DFT results

| Formula | Symmetry | Case | Functional | Energy relative to the unstrained cell [meV/atom] | Uniaxial stress, positive in tension [GPa] |
|---|---|---|---|---|---|
| Na2Bi2O2SSe | P4mm | -0.75% uniaxial strain along [001] | OFR2 | 0.427 | -0.556 |